{"formula": "YScInN3", "sg": "No. 65", "xc": "LDA", "calculated band gap [eV]": 0.4}
{"formula": "SrIn2Se4", "sg": "No. 66", "xc": "HSE06@PBE", "calculated band gap [eV]": 2.5}
{"formula": "Ti5CN4", "sg": "No. 12", "case": "[001], [010] shear strain component = +1.5%", "xc": "LDA", "calculated band gap [eV]": 0.0}
{"formula": "CsRbGe2Cl6", "sg": "No. 6", "case": "under uniaxial strain of -1.6% in the [100] direction", "xc": "HSE06", "calculated band gap [eV]": 4.6}